DFT results

Compound & Symmetry & System & Functional & Remark & Result \\
\hline
InAg8Te6 & P1 & close pair & HISS & - & density of electronic states g(E) within roughly 0.4 eV on either side of the Fermi level 0.211 states/eV per atom \\
Ni2 Pu1 Si2 & I4/mmm, No. 139 & - & DFT (PBEsol) & - & density of electronic states g(E) within roughly 0.4 eV on either side of the Fermi level 1.716 states/eV per atom; max. atomic spin moment m_s 4.693 Bohr magnetons \\
Pt8Cu & I4/mmm & Ni substituting for Pt (next to 2 Cu and 10 Pt), 6.25% Ni & r2SCAN meta-GGA & - & density of electronic states g(E) within roughly 0.4 eV on either side of the Fermi level 1.081 states/eV per atom; spin polarization ratio near the Fermi energy -6.51 %; net spin magnetization integrated over the cell 2.119 Bohr magnetons; max. atomic spin moment m_s 1.220 Bohr magnetons \\
ordered Hf0.5Zr0.5SeTe & P-3m1, No. 164 & neutral Hf on the Zr site (Hf_{Zr}), 48-atom supercell & MVS & - & density of electronic states g(E) within roughly 0.4 eV on either side of the Fermi level 0.091 states/eV per atom \\
Ta3AlC2 MAX phase & - & Hf replacing Ta (Hf_{Ta}) (3-fold site), 1/24 substitution & HSE06 hybrid DFT & - & density of electronic states g(E) within roughly 0.4 eV on either side of the Fermi level 0.183 states/eV per atom \\
Ca2ScPt4Si3 & C222 & neutral Si vacancy (5-fold site), 30-atom cell & r2SCAN-L & - & density of electronic states g(E) within roughly 0.4 eV on either side of the Fermi level 0.530 states/eV per atom \\
Ti3Nb2Ru6Al & Pmm2 & neutral Nb vacancy (site 1 of 2), 24-atom cell & DFT-LDA & doubtful: the average over energy may be far from the value at the Fermi level itself, and can even change the other way & density of electronic states g(E) within roughly 0.4 eV on either side of the Fermi level 0.422 states/eV per atom \\
hexagonal ZrO & P-62m & - & r2SCAN+rVV10 & doubtful: the average over energy may be far from the value at the Fermi level itself, and can even change the other way & density of electronic states g(E) within roughly 0.4 eV on either side of the Fermi level 0.052 states/eV per atom \\
Pb3 Sc5 & P63/mcm, No. 193 & - & r2SCAN meta-GGA & - & density of electronic states g(E) within roughly 0.4 eV on either side of the Fermi level 0.680 states/eV per atom \\
TiNb2Pt & P42/mmc & W substituting for Ti, 1 in 8 & r2SCAN meta-GGA & - & density of electronic states g(E) within roughly 0.4 eV on either side of the Fermi level 0.856 states/eV per atom \\
Co5 Ni1 Rh1 & Cm, No. 8 & - & SOGGA & - & density of electronic states g(E) within roughly 0.4 eV on either side of the Fermi level 1.225 states/eV per atom; spin polarization ratio near the Fermi energy -49.29 %; max. atomic spin moment m_s 1.768 Bohr magnetons \\
Mg8 Y1 Zn4 & C2/m, No. 12 & neutral Y vacancy defect (Vac_{Y}), 52-atom supercell & r2SCAN+D3(BJ) & - & density of electronic states g(E) within roughly 0.4 eV on either side of the Fermi level 0.333 states/eV per atom \\
Ag2 Ca1 Ge1 Si1 & I4mm, No. 107 & neutral Ge on the Si site (Ge_{Si}), 25-atom supercell & DFT (PBEsol) & - & density of electronic states g(E) within roughly 0.4 eV on either side of the Fermi level 0.306 states/eV per atom \\
Rh3 W1 & P63/mmc, No. 194 & Ag replacing W (Ag_{W}), 1/6 substitution & MS1 & - & density of electronic states g(E) within roughly 0.4 eV on either side of the Fermi level 0.762 states/eV per atom \\
Cu1 Hf3 Pd2 Zn3 & P-62m, No. 189 & In replacing Zn (In_{Zn}), 16.7% In doping & DFT-LDA & - & density of electronic states g(E) within roughly 0.4 eV on either side of the Fermi level 0.582 states/eV per atom \\
Ge1 Ni1 Pt1 & P4/nmm, No. 129 & - & r2SCAN meta-GGA & - & density of electronic states g(E) within roughly 0.4 eV on either side of the Fermi level 0.211 states/eV per atom \\
Ni2Ge & P-62m & neutral Ge vacancy (site 1 of 2), 27-atom cell & r2SCAN meta-GGA & - & density of electronic states g(E) within roughly 0.4 eV on either side of the Fermi level 0.714 states/eV per atom \\
Re3 S4 Sn1 Te4 & R3m, No. 160 & neutral S vacancy defect (Vac_{S}) (next to 2 Re), 24-atom supercell & r2SCAN meta-GGA & - & density of electronic states g(E) within roughly 0.4 eV on either side of the Fermi level 0.407 states/eV per atom \\
C1 Cr2 La1 Si2 & P4/mmm, No. 123 & Sb replacing Cr (Sb_{Cr}), 1/8 substitution & HSE06 hybrid DFT & doubtful: the cell isn't fully relaxed & density of electronic states g(E) within roughly 0.4 eV on either side of the Fermi level 0.273 states/eV per atom; spin polarization ratio near the Fermi energy 29.91 %; net spin magnetization integrated over the cell 16.24 Bohr magnetons; max. atomic spin moment m_s 2.853 Bohr magnetons \\
Al$_{3}$Cu$_{2}$ & P-3m1, No. 164 & substitutional bismuth impurity at the aluminum site (11-fold site), 1 out of 18 & DFT (PBEsol) & - & density of electronic states g(E) within roughly 0.4 eV on either side of the Fermi level 0.292 states/eV per atom \\
Pd1 Sb1 Ti6 & Pm-3, No. 200 & Mg replacing Ti (Mg_{Ti}), 8.33% Mg doping & r2SCAN+SOC & - & density of electronic states g(E) within roughly 0.4 eV on either side of the Fermi level 1.056 states/eV per atom \\
TiNbWRu & Pmmm & neutral Nb-on-Ru antisite, 32-atom cell & DFT-LDA & - & density of electronic states g(E) within roughly 0.4 eV on either side of the Fermi level 0.698 states/eV per atom \\
Mn1 Pt5 & C2/m, No. 12 & - & r2SCAN+rVV10 & not the ground state & density of electronic states g(E) within roughly 0.4 eV on either side of the Fermi level 0.968 states/eV per atom; spin polarization ratio near the Fermi energy 16.27 %; max. atomic spin moment m_s 4.154 Bohr magnetons \\
PdCuZn2 & P4/mmm & Pt substituting for Pd, 1 in 8 & BEEF-vdW & - & density of electronic states g(E) within roughly 0.4 eV on either side of the Fermi level 0.331 states/eV per atom \\